We ran r²SCAN on ZnIn2SnO6 [R3] and found that its calculated lowest direct band-gap energy E_dir is 1.919 eV.
When C₂H₁₂Ga₂N₂ [P2₁/c] is calculated with HSE06+D3, the volume per atom is 9.7 Å³ per atom.
When Rh2NiAl4 [R-3m] (-1.5% biaxial strain in the (0001) plane) is calculated with r²SCAN, the a-axis lattice constant is 4.080 angstrom, the c-axis lattice parameter is 20.27 angstrom, the density ρ is 6.352 g cm⁻³, the mean nearest-neighbour (NN) spacing is 2.481 angstrom, the minimum first-shell distance around Al is 2.436 angstrom and the maximum distance from Al to its first-shell neighbors is 3.041 angstrom.
When MoCr5AlGa [Pmm2] (+1.2% biaxial strain in the (001) plane) is calculated with r²SCAN, the a-axis lattice constant is 4.670 angstrom, the b is 4.674 angstrom, the c-axis lattice parameter is 4.622 angstrom, the density ρ is 7.450 g cm⁻³, the mean nearest-neighbour (NN) spacing is 2.347 angstrom and the minimum first-shell distance around Al is 2.575 angstrom.
We ran SevenNet-l3i5 (machine-learned potential) on Ni₅CuP [P4/mmm] and found that its C44 is 81.40 GPa, its Poisson's ratio ν_H in the Hill approximation is 0.347, its longitudinal wave speed c_L in a polycrystal is 5.733 km/s, its polycrystalline transverse sound velocity is 2.772 km/s and its Debye temperature from elastic wave velocities is 412.2 K.
We ran PBEsol+U on Cu₂ZnSiSSe₃ [Cm] and found that its average electron effective mass is 0.14 mₑ.
When YScAu₂Cd₂ [P4/mmm] ((110) plane strained biaxially by -1.5%) is calculated with r²SCAN, the density of states N(E) averaged over approximately E_F ± 0.2 eV is 0.424 states/eV per atom, the strain energy E_s is 5.960 meV/atom and the half-trace of the in-plane stress tensor (compression negative) is -2.968 GPa.
We ran r²SCAN on NaCuZrS₃ [Cmcm] and found that its volume per atom is 19.5 Å³ per atom.
When Nb₃Cr [C2/m] is calculated with GGA-PBEsol, the polycrystalline transverse sound velocity is 1.938 km/s and the Debye temperature from elastic wave velocities is 260.2 K.
We ran GGA-PBEsol on SrGeS2O8 [R-3m] and found that its formation enthalpy is -1.79 eV atom⁻¹.
We ran MACE-MPA-0 (machine-learned potential) on Zr₃CoPd₂Ge₃ [Amm2] and found that its volume per atom is 16.7 Å³ per atom.
When C₁₈H₁₄N₂O₂Se₂ [P2₁/c] is calculated with SevenNet-0+D3(BJ) (machine-learned potential), the volume per atom is 9.6 Å³ per atom.
When MgHfPtZn [P42/mmc] (+1.2% biaxial strain in the (001) plane) is calculated with mBEEF, the volume per atom is 16.7 Å³ per atom.
We ran mBEEF on Si₆H₁₈F₂N₂Pd [C2/m] and found that its calculated band gap E_g is 2.72 eV.
We ran r²SCAN on InBiSe2 [C2/c] and found that its formation enthalpy is -0.42 eV atom⁻¹.
We ran OFR2 on Ge₃Si₄ [R3̄m] and found that its density of states N(E) averaged over approximately E_F ± 0.2 eV is 0.365 states/eV per atom.